Computed values

1. reaction Ru(CH3)Cp(CO)2* → Ru(CH3)(CO)2* + (Cp)* on Ru(0001) precovered with 7.5 NH per nm², 1.59 nm² surface supercell: optB88-vdW//rev-vdW-DF2 (remark: the same calculation in rev-vdW-DF2 missed its lab check on clean surfaces' barriers; the layer has a lower arrangement that the search missed; DFT didn't follow the whole path; an earlier saddle may be higher; the clean surface's value is doubtful; it binds differently on the clean surface) change in transition-state energy from the clean surface, with both energies relative to the gas 1.65 eV
2. HCOOH* → HCOO* + H* on Cp-precovered Ir(211) (1.6 Cp/nm²), 1.82 nm² surface supercell: optB88-vdW//rev-vdW-DF2 (remark: the same calculation in rev-vdW-DF2 missed its lab check on clean surfaces' barriers; the clean surface's cell may differ in width) change in transition-state energy from the clean surface, with both energies relative to the gas -0.05 eV
3. reaction MoH2Cp2* + H* → MoHCp2* + H2* on Mo(110) precovered with 11.4 H per nm², 1.75 nm² surface supercell: rev-vdW-DF2 (remark: this method missed its lab check on clean surfaces' barriers; the barrier may be far too high, as the path may not begin at the reactant's lowest pose; the clean surface was searched harder than the layer; the clean surface's cell may differ in width; the clean surface's value is doubtful) change in transition-state energy from the clean surface, with both energies relative to the gas 1.30 eV